Computed values

Crystal	Case	Functional	Remark	ΔE_ads relative to the clean surface (positive = weaker adsorption) [eV]
H2 adsorbed on Mo(321) with an F precoverage of 10.8 nm⁻²	surface cell area 1.11 nm²	RPBE//rev-vdW-DF2	the same calculation in rev-vdW-DF2 missed its lab check on clean surfaces; it may split as it lands; it binds differently on the clean surface	0.29
chd adsorbed on Ru(0001) precovered with 2.9 tmm per nm²	1.02 nm² cell, chd: 1,3-cyclohexadiene, tmm: trimethylenemethane	rev-vdW-DF2	this method missed its lab check on clean surfaces; it binds differently on the clean surface	2.08